r2SCAN predicts that a dilute Sr solute in Hf3AlN [Cmcm] (remark: it replaces Hf) has a dissolution enthalpy under solute-saturated conditions of 2.87 eV and a ΔV of 12.2 Å³ per solute atom.
r2SCAN predicts that a dilute Fe solute in Mo2N [I41/amd] (remark: it replaces Mo) has a dissolution enthalpy under solute-saturated conditions of 0.53 eV, a ΔV of -2.1 Å³ per solute atom and a magnetic moment of the solute atom of 2.9 μ_B.
r2SCAN predicts that a dilute Co impurity in AlB2-type TaB₂ [P6/mmm] (remark: it replaces B) has a dissolution enthalpy under solute-saturated conditions of -0.67 eV and a ΔV of 6.6 Å³ per solute atom.
r2SCAN predicts that a dilute Y impurity in ε-SnAg₃ [Pmmn] (remark: it replaces Ag) has a dissolution enthalpy under solute-saturated conditions of 0.99 eV and a ΔV of 13.9 Å³ per solute atom.
r2SCAN gives a dilute Zn impurity in palladosilicide (Pd₂Si) (remark: it replaces Si) a dissolution enthalpy under solute-saturated conditions of -0.02 eV and a ΔV of 2.4 Å³ per solute atom.
r2SCAN gives a dilute Bi solute in IrO2 [P42/mnm] (remark: it replaces Ir) a dissolution enthalpy under solute-saturated conditions of 1.83 eV and a ΔV of 10.3 Å³ per solute atom.
r2SCAN gives a dilute Te impurity in L12 Ni₃Fe (remark: it replaces Fe) a dissolution enthalpy under solute-saturated conditions of 1.25 eV and a ΔV of 8.6 Å³ per solute atom.
r2SCAN predicts that a dilute Al impurity in RuMg₇Y₃ [P6₃/mmc] (remark: it replaces Mg) has a dissolution enthalpy under solute-saturated conditions of 0.61 eV and a ΔV of -8.7 Å³ per solute atom.
r2SCAN predicts that a dilute Sc impurity in Sn₄Ni₃ [C2/m] (remark: it replaces Sn) has a dissolution enthalpy under solute-saturated conditions of 0.48 eV and a ΔV of -0.4 Å³ per solute atom.
r2SCAN gives a dilute Cu impurity in Sn₃Y₅ [P6₃/mcm] (remark: it replaces Sn) a dissolution enthalpy under solute-saturated conditions of 0.62 eV and a ΔV of -7.5 Å³ per solute atom.
r2SCAN gives a dilute V impurity in AlTa₄C₃ MAX phase (remark: it replaces Ta) a dissolution enthalpy under solute-saturated conditions of -0.02 eV, a ΔV of -3.5 Å³ per solute atom and a magnetic moment of the solute atom of 0.7 μ_B.
r2SCAN predicts that a dilute Mn impurity in Sc₄GeS₂ [Cmcm] (remark: it replaces Ge) has a dissolution enthalpy under solute-saturated conditions of 0.48 eV, a ΔV of 3.0 Å³ per solute atom and a magnetic moment of the solute atom of 3.9 μ_B.
r2SCAN gives a dilute Al impurity in V₅SiC₂ [I4/mcm] (remark: it replaces Si) a dissolution enthalpy under solute-saturated conditions of 0.94 eV and a ΔV of 2.9 Å³ per solute atom.
r2SCAN gives a dilute Si solute in La3V2N6 [I4/mmm] (remark: it replaces V) a dissolution enthalpy under solute-saturated conditions of 1.46 eV and a ΔV of -3.0 Å³ per solute atom.
r2SCAN gives a dilute Sn impurity in Heusler MnCo₂Si [Fm3̄m] (remark: it replaces Si) a dissolution enthalpy under solute-saturated conditions of 0.58 eV and a ΔV of 9.1 Å³ per solute atom.
r2SCAN gives a dilute P impurity in Al₂₀V₂Sc [Fd3̄m] (remark: it replaces Al) a dissolution enthalpy under solute-saturated conditions of 1.92 eV and a ΔV of -0.4 Å³ per solute atom.